{"formula": "Bi(0001)/cubic ZnS(100) Schottky contact", "xc": "r2SCAN+rVV10 with HSE06 band edges", "remark": "this method failed a lab check: a barrier's change between two metals on one substrate", "Schottky barrier Φ_n [eV]": 1.86, "Schottky barrier Φ_p [eV]": 1.54, "experiment": "Bi on ZnS: Schottky barrier for electrons 1.14 eV (300 K, n-type, highest reported value)"}
{"formula": "AlGaAs2(112) [zincblende (110)]/HfPdSn(110)", "xc": "r2SCAN+rVV10 with HSE06 band edges", "valence-band edge of AlGaAs2 above that of HfPdSn [eV]": -0.52, "conduction-band edge of AlGaAs2 above that of HfPdSn [eV]": 0.65}
{"formula": "interface of KTa0.5Nb0.5O3 with SrHf0.25Ti0.75O3, pseudomorphic on SrHf0.25Ti0.75O3(001)", "xc": "a dielectric-dependent hybrid with spin–orbit coupling", "remark": "this method failed a lab check: barrier for electrons", "conduction-band edge of SrHf0.25Ti0.75O3 above that of KTa0.5Nb0.5O3 [eV]": 0.468}
{"formula": "Pnma LaScO3(111) on I41/amd Mo2N(101), which rearranged", "xc": "r2SCAN+rVV10", "remark": "this method missed its lab check", "static dielectric constant ε_⊥ of the film perpendicular to its plane": 29.6}
{"formula": "TiAl(101)/SrPo(100) junction", "xc": "r2SCAN+rVV10", "remark": "this method failed a lab check: work of separation", "ideal work of separation [J m-2]": 1.06}
{"formula": "Hf2Si(101)/SrMg2Sb2(0001) junction", "xc": "r2SCAN+rVV10", "remark": "this method failed a lab check: work of separation", "ideal work of separation [J m-2]": 1.75}
{"formula": "Pd2Si(10−11)–CuZn(110) interface", "xc": "r2SCAN+rVV10", "ideal work of separation [J m-2]": 2.71, "work of adhesion (limited to the metal's work of cohesion) [J m-2]": 2.71, "equilibrium contact angle [deg]": 47, "interfacial distance [Å]": 1.64}
{"formula": "Nb3Te(111)/HfSe2(0001) Schottky contact", "xc": "r2SCAN+rVV10 with HSE06 band edges", "remark": "this method failed a lab check: a barrier's change between two metals on one substrate", "Schottky barrier Φ_n [eV]": 0.17, "Schottky barrier Φ_p [eV]": 0.83}
{"formula": "Hf-terminated SrHfO3(010)–Ag(001) interface", "xc": "r2SCAN+rVV10 with HSE06 band edges", "Schottky barrier Φ_n [eV]": 2.56}
{"formula": "Fd-3m YIr2(110) on F-43m AlSb(110)", "xc": "r2SCAN+rVV10 with HSE06 band edges", "remark": "this method failed a lab check: a barrier's change between two metals on one substrate", "Schottky barrier Φ_n [eV]": 0.82, "Schottky barrier Φ_p [eV]": 0.74}
{"formula": "Fm-3m LaP(100) on P63mc CdSe(10-10)", "xc": "r2SCAN+rVV10", "ideal work of separation [J m-2]": 0.73, "shortest interatomic distance across the interface [Å]": 2.60, "interface dipole Δ [eV]": -1.33}
{"formula": "YF3(111)–Ir(111) interface", "xc": "r2SCAN+rVV10", "interfacial distance [Å]": 2.09}
{"formula": "cubic ZrO2(111)/hexagonal MoTe2(0001)", "xc": "r2SCAN+rVV10 with HSE06 band edges", "valence-band edge of ZrO2 above that of MoTe2 [eV]": -2.38, "conduction-band edge of ZrO2 above that of MoTe2 [eV]": 1.41}
{"formula": "InSe(0001) [P6_3/mmc]/Ba2ZrO4(001)", "xc": "r2SCAN+rVV10 with HSE06 band edges", "valence-band edge of InSe above that of Ba2ZrO4 [eV]": -0.26, "conduction-band edge of InSe above that of Ba2ZrO4 [eV]": -3.75}
{"formula": "MoSTe/GaSe bilayer", "xc": "r2SCAN+rVV10 with HSE06 band edges", "remark": "this method failed a lab check: barrier for holes", "valence-band edge of GaSe above that of MoSTe [eV]": -1.540}
{"formula": "Ni3P(110)/TaRuSb(110) junction", "xc": "r2SCAN+rVV10", "remark": "this method failed a lab check: work of separation", "ideal work of separation [J m-2]": 2.92}